formula	space group	system	theory	result
La3Gd5O12	I212121	at 300 K	r2SCAN	lattice contribution to the thermal conductivity parallel to a 6.6 W/m-K; κL,b 6.4 W/m-K; κph ∥ c 6.7 W/m-K
Ba5Ga4Te4S7	Imm2	-	r2SCAN+rVV10 and r2SCAN	piezoelectric stress coefficient e33 maximized over crystal orientation 0.24 C m⁻²; largest longitudinal piezoelectric charge coefficient 8.8 pC/N; maximum shear piezoelectric response d_shear 21.3 pC/N; hydrostatic piezoelectric strain coefficient (magnitude) 1.1 pC/N; largest longitudinal piezoelectric voltage constant 82.5 mV m/N; maximum thickness-mode electromechanical coupling coefficient k_t² 1.0 %
Sc2CoSi2	C2/m	-	r2SCAN	root-mean-square displacement of scandium atoms along a at 298 K 0.073 angstrom; r.m.s. amplitude of vibration of scandium parallel to the b axis at 298 K 0.074 angstrom; root-mean-square displacement of scandium along the c axis at 298 K 0.071 angstrom; root-mean-square displacement of cobalt atoms along a at 298 K 0.070 angstrom; r.m.s. amplitude of vibration of cobalt parallel to the b axis at 298 K 0.065 angstrom; root-mean-square displacement of cobalt along the c axis at 298 K 0.074 angstrom
MgZnSe2	R3m	at 300 K	r2SCAN+rVV10	3rd-order/2nd-order force ratio in percent for thermal displacements with classical statistics 21; percentage share of four-phonon interactions in the scattering of heat-conducting phonons 17; wave-like tunneling share of κL in percent 1